Computed values

1. W (space group Pm-3n), Co migration by the interstitial mechanism: optB86b-vdW on r2SCAN geometries (remark: the same calculation in r2SCAN missed its lab check) E_saddle,max − E_sub 4.51 eV